First-principles data

- amorphous HfO2 with 6.7 OH per 100 Å² of surface, reaction O-[C6H15Si]* + Hf(NMe2)4 → O-Hf(NMe2)3* + [C6H15Si]NMe2 (Hf(NMe2)4 = tetrakis(dimethylamido)hafnium) at a full inhibitor layer of butyl(dimethylamino)dimethylsilane (bound by SiMe2(nBu)(NMe2) + H* → SiC6H15* + C2H7N; 2.5 per nm²), in-plane cell area 1.19 nm²: r2SCAN+rVV10 (remark: not checked against measurements; from a constrained structure, not a true saddle; one patch of a glass that a learned potential made) transition-state energy (relative to the separated reactants) 3.39 eV, activation barrier (from the adsorbed state) 4.12 eV
- pristine TiN(100), reaction Ru(tmm)(CO)3 → Ru(tmm)(CO)2* + CO* (Ru(tmm)(CO)3 = tricarbonyl(trimethylenemethane)ruthenium) at a full inhibitor layer of CF3C2H4SH (bound by CF3C2H4SH → C3H4SF3* + ½ H2; 5.6 per nm²), less one molecule per cell,, in-plane cell area 1.78 nm²: optB88-vdW//r2SCAN+rVV10 (remark: not checked against measurements; a structure isn't fully relaxed; from a constrained structure, not a true saddle) transition-state energy (relative to the separated reactants) 2.50 eV, shift of the transition-state energy by the inhibitor (inhibited less uninhibited surface, each at its best site) 3.07 eV
- hydroxylated wz-ZnO(0001) slab with a bridging OH surface density of 5.6 nm⁻², reaction O-[C3H9Si]* + HfCl4 → O-HfCl3* + [C3H9Si]Cl at a full inhibitor layer of (dimethylamino)trimethylsilane (bound by SiMe3(NMe2) + H* → SiC3H9* + C2H7N; 2.8 per nm²), less one molecule per cell,, in-plane cell area 1.44 nm²: ωB97M-V//r2SCAN+rVV10 (remark: not checked against measurements; an unconfirmed saddle; the polar slab has an unscreened field) transition-state energy (relative to the separated reactants) -1.33 eV, activation barrier (from the adsorbed state) 2.43 eV
- amorphous Si3N4 with surface densities of 4.3 NH2 and 4.3 NH per nm², reaction [C6H12BO2]* + Ru(tmm)(CO)3 → [C6H12BO2]Ru(tmm)(CO)2* + CO (Ru(tmm)(CO)3 = tricarbonyl(trimethylenemethane)ruthenium) at a full inhibitor layer of pinacolborane (bound by HBpin + H* → BC6H12O2* + H2; 1.7 per nm²), in-plane cell area 1.16 nm²: rev-vdW-DF2//r2SCAN+rVV10 (remark: not checked against measurements; its edge-sharing tetrahedra may be unusually reactive; one patch of a glass that a learned potential made; the slab has a lower form) transition-state energy (relative to the separated reactants) 1.80 eV, activation barrier (from the adsorbed state) 2.27 eV, reaction energy (from the separated reactants to the adsorbed products) 1.38 eV, reaction energy (from the separated reactants to the separated products) 1.39 eV
- OH-terminated hexagonal La2O3(0001) at a coverage of 10.0 OH nm⁻², reaction O-H* + HfCl4 → O-HfCl3* + HCl at a full inhibitor layer of aniline (bound by aniline + OH* → C6H6N* + H2O; 3.3 per nm²), in-plane cell area 1.20 nm²: r2SCAN+rVV10 (remark: not checked against measurements; from a constrained structure, not a true saddle; the slab has a lower form; the surface has many forms, and lower ones may exist) transition-state energy (relative to the separated reactants) 0.56 eV, activation barrier (from the adsorbed state) 1.31 eV, shift of the transition-state energy by the inhibitor (inhibited less uninhibited surface, each at its best site) 3.04 eV
- Mo(110)-(2×1)-O (0.5 ML, threefold hollow sites), reaction [C4H9S]* + Hf(NMe2)4 → NMe2* + [C4H9S]Hf(NMe2)3 (Hf(NMe2)4 = tetrakis(dimethylamido)hafnium) at a full inhibitor layer of butanethiol (bound by BuSH → C4H9S* + ½ H2; 5.0 per nm²), less one molecule per cell,, in-plane cell area 1.82 nm²: r2SCAN+rVV10 (remark: not checked against measurements; a higher saddle may lie on the way; an inhibitor lifts off the surface, over an unknown barrier; from a constrained structure, not a true saddle; the reference layer relaxed to a lower form) transition-state energy (relative to the separated reactants) 2.40 eV, activation barrier (from the adsorbed state) 3.12 eV
- pristine NiAl(110), reaction [C4H9S]* + Hf(NMe2)4 → NMe2* + [C4H9S]Hf(NMe2)3 (Hf(NMe2)4 = tetrakis(dimethylamido)hafnium) at a full inhibitor layer of butanethiol (bound by BuSH → C4H9S* + ½ H2; 6.5 per nm²), in-plane cell area 0.92 nm²: rev-vdW-DF2//r2SCAN+rVV10 (remark: not checked against measurements; a higher saddle may lie on the way; a surface atom is drawn up, over an unknown barrier; an inhibitor lifts off the surface, over an unknown barrier; from a constrained structure, not a true saddle; includes a rearrangement of the surface; the products lie above the transition state; the top may be a constrained point on the way into the layer) transition-state energy (relative to the separated reactants) 1.48 eV
- OH-terminated a-WO3 (4.1 OH/nm²) as a model for tungsten native oxide, reaction O-H* + HfCl4 → O-HfCl3* + HCl at a full inhibitor layer of 3-hexyne (bound by hexyne + H* → C6H11*; 2.7 per nm²), in-plane cell area 1.46 nm²: r2SCAN+rVV10 (remark: not checked against measurements; from a constrained structure, not a true saddle; one patch of a glass that a learned potential made; the products lie above the transition state) transition-state energy (relative to the separated reactants) 0.51 eV, shift of the transition-state energy by the inhibitor (inhibited less uninhibited surface, each at its best site) 1.33 eV
- W (110), bare, reaction Zr(NMe2)4 → Zr(NMe2)3* + NMe2* (Zr(NMe2)4 = tetrakis(dimethylamido)zirconium) at a full inhibitor layer of butanethiol (bound by BuSH → C4H9S* + ½ H2; 6.1 per nm²), less one molecule per cell,, in-plane cell area 1.48 nm²: r2SCAN+rVV10 (remark: not checked against measurements; a surface atom is drawn up, over an unknown barrier; from a constrained structure, not a true saddle; the reference layer relaxed to a lower form) transition-state energy (relative to the separated reactants) 4.78 eV, activation barrier (from the adsorbed state) 5.48 eV, shift of the transition-state energy by the inhibitor (inhibited less uninhibited surface, each at its best site) 8.50 eV
- amorphous Al2O3 with 7.2 OH per 100 Å² of surface, reaction O-H* + MoO2(acac)2 → O-MoO2(acac)* + Hacac (MoO2(acac)2 = bis(acetylacetonato)dioxomolybdenum) at a full inhibitor layer of bis(dimethylamino)dimethylsilane (bound by SiMe2(NMe2)2 + H* → SiC4H12N* + C2H7N; 1.8 per nm²), in-plane cell area 1.11 nm²: optB88-vdW//r2SCAN+rVV10 (remark: not checked against measurements; a higher saddle may lie on the way; an unconfirmed saddle; one patch of a glass that a learned potential made; the slab has a lower form) transition-state energy (relative to the separated reactants) -0.23 eV
- Ru (0001), bare, reaction Ta(NtBu)(NMe2)3 → C10H26N4Ta* + H* (by C-H scission; Ta(NtBu)(NMe2)3 = (tert-butylimido)tris(dimethylamido)tantalum) at a full inhibitor layer of butanethiol (bound by BuSH → C4H9S* + ½ H2; 5.7 per nm²), in-plane cell area 1.57 nm²: optB88-vdW//r2SCAN+rVV10 (remark: not checked against measurements; a surface atom is drawn up, over an unknown barrier; from a constrained structure, not a true saddle) transition-state energy (relative to the separated reactants) 4.41 eV, activation barrier (from the adsorbed state) 5.39 eV, shift of the transition-state energy by the inhibitor (inhibited less uninhibited surface, each at its best site) 7.08 eV
- Cu (111), bare, reaction [C6H6N]* + RuCpEt(CO)2 → Et* + [C6H6N]Ru(C5H5)(CO)2 (RuCpEt(CO)2 = dicarbonyl(cyclopentadienyl)(ethyl)ruthenium) at a full inhibitor layer of aniline (bound by aniline → C6H6N* + ½ H2; 5.4 per nm²), in-plane cell area 1.48 nm²: r2SCAN+rVV10 (remark: not checked against measurements; a surface atom is drawn up, over an unknown barrier; an inhibitor lifts off the surface, over an unknown barrier; from a constrained structure, not a true saddle) transition-state energy (relative to the separated reactants) 3.28 eV, activation barrier (from the adsorbed state) 3.76 eV
- amorphous SiO2 with 4.1 OH per 100 Å² of surface, reaction Ru(tmm)(CO)3 → Ru(tmm)(CO)2* + CO (Ru(tmm)(CO)3 = tricarbonyl(trimethylenemethane)ruthenium) at a full inhibitor layer of octylphosphonic acid (bound by OctPO3H2 + OH* → PC8H18O3* + H2O; 4.1 per nm²), less one molecule per cell,, in-plane cell area 1.45 nm²: optB88-vdW//r2SCAN+rVV10 (remark: not checked against measurements; a higher saddle may lie on the way; from a constrained structure, not a true saddle; one patch of a glass that a learned potential made; the reference layer relaxed to a lower form; the slab has a lower form) transition-state energy (relative to the separated reactants) 1.71 eV, activation barrier (from the adsorbed state) 2.48 eV, shift of the transition-state energy by the inhibitor (inhibited less uninhibited surface, each at its best site) 1.01 eV
- (0001) surface of wurtzite CoO bearing 5.7 bridging OH groups per square nanometre, representing cobalt native oxide, reaction Ru(tmm)(CO)3 → Ru(tmm)(CO)2* + CO (Ru(tmm)(CO)3 = tricarbonyl(trimethylenemethane)ruthenium) at a full inhibitor layer of ethanol (bound by EtOH + OH* → C2H5O* + H2O; 5.7 per nm²), less one molecule per cell,, in-plane cell area 1.40 nm²: HSE06-D3(BJ)//r2SCAN+rVV10 (remark: not checked against measurements; from a constrained structure, not a true saddle) transition-state energy (relative to the separated reactants) 2.29 eV, activation barrier (from the adsorbed state) 2.70 eV, shift of the transition-state energy by the inhibitor (inhibited less uninhibited surface, each at its best site) 1.11 eV
- Si0.5Ge0.5(100)-2×1 surface with one hydrogen atom bonded to each end of every dimer, reaction Si-H* + RuO4 → Si-(RuO4·H)*, in-plane cell area 1.22 nm²: HSE06-D3(BJ)//r2SCAN+rVV10 (remark: r2SCAN+rVV10 missed its lab check on barriers; its electronic state is in doubt; one random arrangement of the alloy) transition-state energy (relative to the separated reactants) -0.31 eV
- amorphous MoO3 with an OH density of 4.1 nm⁻², as a model of native Mo oxide, reaction O-H* + Ru(tmm)(CO)3 → O-Ru(CO)3(tmm·H)* (Ru(tmm)(CO)3 = tricarbonyl(trimethylenemethane)ruthenium) at a full inhibitor layer of ethanol (bound by EtOH + OH* → C2H5O* + H2O; 3.4 per nm²), less one molecule per cell,, in-plane cell area 1.46 nm²: r2SCAN+rVV10 (remark: not checked against measurements; a higher saddle may lie on the way; a structure isn't fully relaxed; from a constrained structure, not a true saddle; one patch of a glass that a learned potential made) transition-state energy (relative to the separated reactants) 0.01 eV, activation barrier (from the adsorbed state) 0.66 eV, shift of the transition-state energy by the inhibitor (inhibited less uninhibited surface, each at its best site) -0.04 eV